Simulation summary

Q: What does PET-OMat-S (machine-learned potential) give for the point defect Al<sub>In</sub> in Ag<sub>4</sub>InBi [F-43m] (1 out of 4)?
A: The substitution energy is 0.59 eV.

Q: What does DFT-PBEsol give for the point defect C<sub>P</sub> in PdWP<sub>2</sub> [P6<sub>3</sub>/mmc] (1 out of 16)?
A: The substitution energy is 2.10 eV.

Task: estimate the DFT-PBEsol result for the point defect W<sub>Cu</sub> in chalcopyrite CuAlTe<sub>2</sub> (1 out of 8).
Answer: substitution energy 4.87 eV

Q: What does DFT-HSE06 give for the point defect H<sub>O</sub> in delafossite AgAlO<sub>2</sub> [R-3m] (1 out of 14)?
A: The substitution energy is 4.82 eV.